With PET-OMat-S (machine-learned potential), we obtain for Sn₇C (P4̄m2) a volume per atom of 30.8 Å^3/atom.
Calculations on NaAcPo2 (R-3m) with PET-MAD-S 1.6 (machine-learned potential) yield a volume per atom of 38.5 Å^3/atom.